First-principles data

* amorphous InGaZnO4 (cooled at 3 K/ps), Ga atom (bonded to 4 O; 3.50 Å from the defect) at an O vacancy (charge +2; the missing O was bonded to 2 In, 1 Ga and 1 Zn; nearest metals In at 2.4 Å, In at 2.5 Å, Zn at 2.5 Å, Ga at 2.9 Å and Ga at 3.4 Å): LAK on r²SCAN geometries (remark: such values missed their lab check; a learned potential made the glass) ⁷¹Ga quadrupolar coupling constant C_Q 16.8 MHz